Computed values

[vdW-DF3-opt2] Cd5S2Se3 in R3m, No. 160, (11-20) face, 4.2 Å thick: ionisation energy = 5.97 eV
[MS1] Sn2GeSi in I-42d, (110) surface, 8.6 Å film, hydrogen-capped: ionisation energy = 4.71 eV
[HSE06] CsNa2TaS4 in I-42m, No. 121, (100) face, 3.6 Å thick: ionisation energy = 6.15 eV
[mTASK] Ag2SO3 in P21/c, No. 14, (001) face, 14.1 Å thick: ionisation energy = 5.58 eV
[PBEsol] In4GaP4As in I-4m2, No. 119, (100) face, 4.1 Å thick: ionisation energy = 5.19 eV
[HISS] MgGa2Te4 in I-42m, (101) surface, 16.1 Å film: ionisation energy = 6.13 eV
[r²SCAN] SrCuAs in P63/mmc, No. 194, (11-20) face, 4.2 Å thick: ionisation energy = 3.54 eV
[PBEsol] NaSrAs in F-43m, (110) surface, 7.6 Å film: ionisation energy = 3.63 eV
[LDA] Cs5CuSb2 in R-3m, No. 166, (11-20) face, 15.9 Å thick: ionisation energy = 1.61 eV
[HSEsol] V2Ti2O7 in P-1, No. 2, (010) face, 5.0 Å thick: ionisation energy = 6.27 eV
[HSEsol] CaGe2As2 in R-3m, No. 166, 2D sheet, 3 layers thick: ionisation energy = 3.82 eV
[PBEsol] LiBeAs in P63mc, No. 186, (11-20) face, 5.8 Å thick: ionisation energy = 4.48 eV
[PBEsol] MgZnS2 in Pnma, No. 62, (010) face, 9.1 Å thick: ionisation energy = 5.84 eV
[PBEsol] CdZnO2 in Pna21, No. 33, (100) face, 8.8 Å thick: ionisation energy = 5.64 eV
[HSE06] KInTe2 in I4/mcm, No. 140, (100) face, 12.8 Å thick: ionisation energy = 5.88 eV
[HSE06] Fr2AsOF5 in I4mm, (100) surface, 9.5 Å film: ionisation energy = 6.91 eV
[HSE06] KSmS2 in R-3m, No. 166, (11-20) face, 4.1 Å thick: ionisation energy = 5.47 eV
[LDA] Ge2SSe, neutral Se vacancy (V_Se) in a sheet, calculated in a cell of 32 atoms: ionisation energy = 4.68 eV
[PBEsol] CsTlTe in P3m1, No. 156, (11-20) face, 14.9 Å thick: ionisation energy = 2.88 eV
[N12-SX] GaAl2PSb2 in Imm2, No. 44, (100) face, 8.4 Å thick: ionisation energy = 5.31 eV
[HSE06] ScOBr, neutral O vacancy (V_O) in a sheet, calculated in a cell of 24 atoms: ionisation energy = 5.68 eV
[r2SCAN+rVV10] SrScCuTe3 in Cmcm, No. 63, (110) face, 8.0 Å thick: ionisation energy = 4.68 eV
[LDA] InGa3N2As2 in Cm, No. 8, (010) face, 9.0 Å thick: ionisation energy = 4.69 eV
[HSE06] ZnGa4As4S in R3m, No. 160, (11-20) face, 7.9 Å thick: ionisation energy = 5.55 eV
[vdW-DF3-opt2] CaBiS2Br in C2/m, No. 12, (110) face, 7.7 Å thick: ionisation energy = 6.20 eV
[r2SCAN-L] Cu2CrS4 in I-42m, No. 121, 2D sheet, 1 ML: ionisation energy = 5.46 eV
[TM] BaCu2HfSe4 in I222, No. 23, (001) face, 12.7 Å thick: ionisation energy = 5.12 eV
[HSEsol] MgCdSe2 in R-3m, No. 166, (11-20) face, 3.9 Å thick: ionisation energy = 5.98 eV
[HSE06] ZrS2, vanadium-on-Zr substitution in a sheet, 25% V doping: ionisation energy = 6.68 eV
[r²SCAN] BaMgO2 in P4/nmm, (100) surface, 11.8 Å film: ionisation energy = 4.18 eV
[HSE06] Pb2CdSe3 in P-3m1, (10-10) surface, 7.3 Å film: ionisation energy = 5.22 eV
[BEEF-vdW] Zn2SiO4 in I-42m, No. 121, (101) face, 4.0 Å thick: ionisation energy = 7.11 eV